| Crystal | Space group | Method | Volume [Å³/atom] |
|---|---|---|---|
| ordered In0.25Al0.75As | P-43m | r²SCAN+D3(BJ) | 23.8 |
| NbNi6Sn | P4/mmm | DFT-PBEsol | 12.2 |